## amorphous ternary oxide containing indium and zinc in a mole ratio of 1 to 5, H atom (neighbours Zn at 1.66 Å (which has 3 O), Zn at 1.81 Å (3 O); nearest O at 2.73 and 2.86 Å) at an O vacancy holding one H (charge +1; as H on metal; the missing O was bonded to 4 Zn; nearest metals Zn at 2.0 Å, Zn at 2.1 Å, Zn at 2.2 Å, Zn at 2.6 Å and Zn at 3.6 Å)
LAK on r2SCAN geometries results
remark: such values missed their lab check, which had only other elements; a learned potential made the glass; includes a lasting rearrangement of the glass
electric quadrupole coupling constant C_Q of the ²H nucleus: 0.057 MHz
asymmetry parameter η of the electric field gradient tensor: 0.43